First-principles data

- Ba3Ca4Pt (space group R-3m), wavelength: 800, thickness: 10: PBEsol, for the best-conducting or the mean polarisation energy of the first plasmon for the polarisation of highest conductivity or averaged over polarisations 6.60 eV
- BaGe2Ru2 (space group Fddd, No. 70): r²SCAN, for the best-conducting or the mean polarisation energy of the first plasmon for the polarisation of highest conductivity or averaged over polarisations 12.25 eV
- CaN2 (space group C2/c): r²SCAN+rVV10, for the best-conducting or the mean polarisation energy of the first plasmon for the polarisation of highest conductivity or averaged over polarisations 3.80 eV
- InPtSn (space group F-43m, No. 216): r²SCAN, for the best-conducting or the mean polarisation (remark: above a zero of ε1 at 2.01 eV that is too damped to count) energy of the first plasmon for the polarisation of highest conductivity or averaged over polarisations 13.53 eV